Computed values

Q: What does TASK give for orthorhombic IrAsTe (Pca21, #29) (-2.25% [010] uniaxial strain) (remark: doubtful)?
A: The hole mass (harmonic mean over directions) is 0.317 m_e.

Task: estimate the r2SCAN meta-GGA result for tetragonal Cu4NiPt5 (P4/mmm, #123).
Answer: reflectance at 589 nm 68.38 %, refractive index at 589 nm 2.140, extinction coefficient at 589 nm 4.149, refractive index at 193 nm 1.402 and extinction coefficient at 193 nm 1.672